DFT results

Compound, Symmetry, Case, measured, Theory, Remark, Result
Ag3Cl4Cu, "I-42m, #121", +3.6% biaxial strain in the (100) plane, -, HSE06, -, lattice parameter c 12.16 angstrom; mass density 4.269 g/cc; mean nearest-neighbour distance 2.470 angstrom; minimum first-shell coordination distance d_min of Ag 2.629 angstrom; distance from Ag to its farthest first-shell neighbor 2.633 angstrom; out-of-plane strain normal to (100) -6.359 %
AgF6KSn, "P312, #149", -, -, r2SCAN, doubtful: two programs disagree under PBEsol, lattice parameter c 5.215 angstrom
AlHSe, "P1, #1", -, -, r2SCAN+D3(BJ), doubtful, lattice parameter c 10.59 angstrom
Br2CsI4In2Y, "P1, #1", +2% uniaxial strain along [001], -, PBEsol, -, lattice parameter c 8.826 angstrom; mass density 4.161 g/cc; mean nearest-neighbour distance 3.039 angstrom; distance from In to its farthest first-shell neighbor 3.429 angstrom; mean transverse normal strain -0.618 %
AlGa2N4Sc, "P-42m, #111", -2.4% biaxial strain in the (100) plane, -, r2SCAN, -, lattice parameter c 4.416 angstrom; mass density 4.760 g/cc; mean nearest-neighbour distance 1.929 angstrom; minimum first-shell coordination distance d_min of Al 1.892 angstrom; distance from Al to its farthest first-shell neighbor 1.892 angstrom; out-of-plane strain normal to (100) 2.724 %
ZrSn2GeO8, I-4, -, -, HSE06, doubtful: two programs disagree under PBEsol, lattice parameter c 10.51 angstrom
As4CdMgSi2, "I-4, #82", -2.4% uniaxial strain along [110], -, r2SCAN, -, lattice parameter c 10.98 angstrom; mass density 4.363 g/cc; mean nearest-neighbour distance 2.417 angstrom; minimum first-shell coordination distance d_min of Mg 2.585 angstrom; distance from Mg to its farthest first-shell neighbor 2.602 angstrom; mean transverse normal strain 0.762 %
hcp titanium, -, -0.5% uniaxial strain along [11-20], "unstrained Ti (hcp, P63/mmc): a = 2.95, c = 4.69 Å (293 K, derived from rounded cell volume and c/a); unstrained Ti (α, hcp, P63/mmc): density 4.51 g/cm³ (293 K)", r2SCAN, -, lattice parameter c 4.640 angstrom; mass density 4.604 g/cc; mean nearest-neighbour distance 2.868 angstrom; minimum first-shell coordination distance d_min of Ti 2.868 angstrom; distance from Ti to its farthest first-shell neighbor 2.936 angstrom; mean transverse normal strain 0.150 %
CaO6SnY2, "R3, #146", +3% biaxial strain in the (10-10) plane, -, HSE06, -, lattice parameter c 15.40 angstrom; mass density 5.007 g/cc; mean nearest-neighbour distance 2.145 angstrom; minimum first-shell coordination distance d_min of O 2.072 angstrom; distance from O to its farthest first-shell neighbor 2.579 angstrom; out-of-plane strain normal to (10-10) -2.326 %
As5Ga8PSb2, "R3m, #160", -, -, r2SCAN, doubtful: two programs disagree under PBEsol, lattice parameter c 79.88 angstrom
ScAlN2, R-3m, -1.6% uniaxial strain along [11-20], -, r2SCAN, -, lattice parameter c 14.80 angstrom; mass density 4.251 g/cc; mean nearest-neighbour distance 2.095 angstrom; minimum first-shell coordination distance d_min of Al 2.062 angstrom; distance from Al to its farthest first-shell neighbor 2.111 angstrom; mean transverse normal strain 0.356 %
D022 tantalum trialuminide, -, -0.5% biaxial strain in the (100) plane, "unstrained TaAl3 (I4/mmm): density 7.02 g/cm³ (298 K); unstrained TaAl3 (tetragonal, I4/mmm): c = 8.54 Å", r2SCAN, -, lattice parameter c 8.462 angstrom; mass density 7.000 g/cc; mean nearest-neighbour distance 2.709 angstrom; minimum first-shell coordination distance d_min of Al 2.709 angstrom; distance from Al to its farthest first-shell neighbor 2.860 angstrom; out-of-plane strain normal to (100) 0.294 %
CSe, "Pnma, #62", at 1 GPa, -, r2SCAN+D3(BJ), doubtful, lattice parameter c 3.932 angstrom
As8Ga9N, "P31m, #157", +0.8% biaxial strain in the (10-10) plane, -, r2SCAN, -, lattice parameter c 9.666 angstrom; mass density 5.336 g/cc; mean nearest-neighbour distance 2.312 angstrom; minimum first-shell coordination distance d_min of N 2.057 angstrom; distance from N to its farthest first-shell neighbor 2.067 angstrom; out-of-plane strain normal to (10-10) -0.452 %
BiCa2Rb2Sb, "P4mm, #99", +3% uniaxial strain along [100], -, r2SCAN, -, lattice parameter c 8.459 angstrom; mass density 3.761 g/cc; mean nearest-neighbour distance 3.371 angstrom; minimum first-shell coordination distance d_min of Rb 3.742 angstrom; distance from Rb to its farthest first-shell neighbor 4.717 angstrom; mean transverse normal strain -0.585 %
Co2Ge2STe3, "R3m, #160", -, -, r2SCAN, doubtful: two programs disagree under PBEsol, lattice parameter c 44.80 angstrom